Q: What does r2SCAN+rVV10 give for the band of the skeletal bend at CH bonded to two C and Ru (mixed with the antisymmetric Ru-C stretch of CH bonded to two C and Ru; 2 modes per cell) at the reacting site after the step RuCp2 → Ru(C5H5)* + C5H5* on Ir(111)-(2×2)-O (fcc hollow, 1/4 ML) (simulation cell of 1.0 nm²) (remark: such values missed their lab check in r2SCAN+rVV10; the product may have lower forms)?
A: The lowest harmonic frequency in the band is 583 cm-1 and the position of the band's highest-lying mode in the harmonic approximation is 592 cm-1.

Q: What does DFT-r2SCAN give for an In atom (bonded to 5 O and 1 H; to 6 O without the defect; 2.20 Å from the defect) at an O vacancy holding one H (charge +1; as H on metal; the missing O was bonded to 4 In; nearest metals In at 2.1 Å, In at 2.2 Å, In at 2.4 Å, In at 2.8 Å and Zn at 3.7 Å) in non-crystalline In-Zn oxide of metal composition In:Zn = 2:1 (remark: such values missed their lab check, which had only other elements; a learned potential made the glass; the structure isn't a minimum in HSE06)?
A: The C_Q (e²qQ/h) of ¹¹⁵In is 297 MHz and the quadrupole asymmetry parameter η is 0.84.

Task: estimate the optB88-vdW//rev-vdW-DF2 result for the reaction Al(acac)(CH3)2* → Al(acac)(CH3)* + CH3* on Pt(111) (acac: acetylacetonate) (remark: the same calculation in rev-vdW-DF2 missed its lab check).
Answer: transition-state energy relative to the gas-phase reactant -1.50 eV

Q: What does DFT-r2SCAN give for the Mg–N complex (Mg_Al–N_O) in θ-Al2O3 (space group C2/m) (ground-state structure at each charge state q) (remark: the pair may not be bound; not checked against measurements)?
A: The acceptor level (0/-) above E_v is 0.89 eV, the ∂(ε(0/-1) − E_VBM)/∂P is -3 meV/GPa and the pressure coefficient of the energy separation from the (0/-1) level up to the CBM is 48 meV/GPa.

Q: What does HSE06 on r2SCAN geometries give for an O atom (bonded to 1 In, 1 Ga and 2 Zn; 3.11 Å from the defect) at two interstitial H from a split H2 (charge 0; as one H on metal and a hydroxyl; the metals nearest to either H are In at 1.9 Å, Zn at 2.4 Å, Zn at 2.4 Å, Zn at 2.5 Å and Zn at 2.5 Å) in amorphous In-Ga-Zn oxide (In:Ga:Zn = 2:1:2) (remark: such values missed their lab check; a learned potential made the glass)?
A: The NQCC C_Q for ¹⁷O is 1.44 MHz.

Task: estimate the DD-r2SCAN result for the P–vacancy complex (P_Si–V_Si) in 4H-SiC (first defect on the hexagonal (h) and second on the cubic (k) Si site, net magnetic moment 1 μB when the charge is -2 and 0 μB when it is -3) (remark: such barriers missed their lab check, and real ones can be far lower).
Answer: classical electron-capture energy barrier from the crossing of the configuration-coordinate curves, initial charge -2 0.01 eV and electron capture barrier from Marcus theory (initial charge state -2) 0.02 eV

Q: What does DFT-r2SCAN give for oxygen interstitial near the heterointerface of an amorphous Al2O3 film on amorphous SiO2 (site in a-SiO2 at 5.5 Å from interface no. 1, coordinated by 2 Si in the +1 state and by 2 Si in the -2 state) (remark: one site in one model; shallow levels aren't counted; includes a wider rearrangement of the stack; the defect moves or rebonds away from this site; its depth differs with its charge)?
A: The stable charge state at the VBM of amorphous Al2O3 is 0.00 e and the stable charge state at the CBM of amorphous Al2O3 is -2 e.

Q: What does RPBE give for PtAl2 intermetallic (space group Fm-3m) (fluorite structure, [100] tension superimposed on a constant hydrostatic tension of 2 GPa, other stress components relaxed, stress and strain relative to the hydrostatic state) (remark: past the first instability in r2SCAN)?
A: The true stress in tension at 10% strain is 6.73 GPa, the true stress in tension at 12.5% strain is 8.25 GPa, the true stress in tension at 15% strain is 10.0 GPa, the true stress in tension at 17.5% strain is 11.7 GPa, the true stress in tension at 20% strain is 13.5 GPa and the true stress in tension at 22.5% strain is 15.5 GPa.